DFT results

formula  system  method  remark  binding energy Eb of the oxygen 1s level with respect to the vacuum level of the surface without adsorbates (calibrated to one measured line) [eV]  O 1s chemical shift referenced to the substrate's own O 1s line [eV]
monoclinic HfO₂(001) hydroxylated to 7.6 bridged OH groups/nm²  O atom (in MoO2; bonded to Mo) of the adsorbed product of the step O-H* + O-MoO2Cl* → (O)2MoO2* + HCl (earlier: MoO2Cl2 binds at O-H and loses Cl as HCl), coverage 0.95 per nm²  HSE06 ΔSCF on r2SCAN+rVV10 geometries  its lab check passed, but had no case like this; the product may have lower forms  535.91  0.60